Formula, Symmetry, Functional, Remark, Result
MgGeSe2, P-3m1, HSE06+SOC, -, σ/τ at zero doping and T = 900 K 0.0026 ×10¹⁸ per Ω m s
TlSe-type thallium indium selenide, -, r²SCAN+SOC, "The undoped crystal's own electrons and holes change the coefficient by 10 μV/K or more up to 10¹⁸ per cm³ at 900 K, and the second set's often at heavier doping and lower temperature too. Those values hang on the gap, and on giving electrons and holes the same relaxation time. r2SCAN usually makes a gap too narrow. HSE06 gives these bands a gap of 0.89 eV", intrinsic a-axis conductivity per unit relaxation time (σa/τ) at T = 600 K 0.0031 ×10¹⁸ per Ω m s; intrinsic a-axis conductivity per unit relaxation time (σa/τ) at T = 900 K 0.056 ×10¹⁸ per Ω m s; relaxation-time-normalized electrical conductivity of the undoped crystal parallel to the c axis at 600 K 0.0023 ×10¹⁸ per Ω m s; relaxation-time-normalized electrical conductivity of the undoped crystal parallel to the c axis at 900 K 0.048 ×10¹⁸ per Ω m s